DD-RSH-CAM run on ordered Mg0.75Cd0.25Te [P-43m], Cd-site Sc, ordered alloy finished: d_NN(Sc–Te) at q = 0 = 2.90 angstrom, distance of the Sc atom from the lattice site, charge 0 = 0.01 angstrom